Calculated properties

formula  space group  system  theory  remark  isotropic hyperfine parameter a(⁶⁹Ga) [MHz]  ⁶⁹Ga anisotropic hyperfine parameter b (A∥ = a + 2b) [MHz]
alpha-quartz SiO2  P3_221, no. 154  Ga-on-Si substitution neighboring a Ga-on-Si substitution, charge -1, spin 1/2, about C1 symmetry, nucleus: Ga with 4 O at 1.78 to 1.90 Å, part of the defect, 1.9 Å from the atom with the most spin  hybrid DFT (HSE06)  the isotropic part lacks core polarization  -79.9  1.66